Simulation summary

Compound & System & Method & Remark & out-of-plane IR intensity per cell [km/mol] \\
\hline
α-cristobalite SiO2(101) surface with 4.9 single silanol groups per nm² & band of the Mo-O stretch of O bonded to Mo (one mode per cell) at the reacting site before the step O-MoOCl3* + H → O-MoOCl2* + HCl (earlier: MoOCl4 binds at O-H and loses Cl as HCl), 1.6 nm² cell & r²SCAN+rVV10 & not checked against measurements & 12 \\
otherwise H-covered Si(001)-2×1 & band of the wag of NH2 bonded to Ge (mixed with the Ge-N stretch of NH2 bonded to Ge; one mode per cell) at the reacting site after the step NH3(g) → NH2* + H* (at the two atoms of one dimer (bare Ge and bare Ge)), 2.4 nm² cell & DFT (PBEsol) & not checked against measurements; the product may have lower forms & 51 \\